TlErTe2 (R-3m, rhombohedral), erbium-site calcium (Ca_{Er}) | derived from HSE06 and from a hydrogen-like model (on r2SCAN+rVV10's band mass) (remark: 4f levels left out) | distance from the dopant's acceptor transition level to the nearer of the VBM and CBM 0.01 eV
PtN2 (Pa-3), Ir on Pt's site | derived from HSE06 and from a hydrogen-like model (on r2SCAN's band mass) | distance from the dopant's acceptor transition level to the nearer of the VBM and CBM 0.01 eV
orthorhombic bismuth metasilicate (Cmc21, orthorhombic), bismuth-site lead (Pb_{Bi}) | derived from HSE06, and from the study of a defect (r2SCAN, against HSE06's band edges, with one trapped carrier's self-interaction removed) | distance from the dopant's acceptor transition level to the nearer of the VBM and CBM 1.09 eV
MgZn7O8 (P3m1, trigonal), zinc-site lithium (Li_{Zn}) | derived from HSE06, and from the study of a defect (r2SCAN, against HSE06's band edges, with one trapped carrier's self-interaction removed) | distance from the dopant's acceptor transition level to the nearer of the VBM and CBM 0.49 eV
Ti7Sn3O20 (Cmmm, orthorhombic), titanium-site aluminum (Al_{Ti}) | derived from HSE06, and from the study of a defect (r2SCAN, against HSE06's band edges, with one trapped carrier's self-interaction removed) | distance from the dopant's acceptor transition level to the nearer of the VBM and CBM 0.36 eV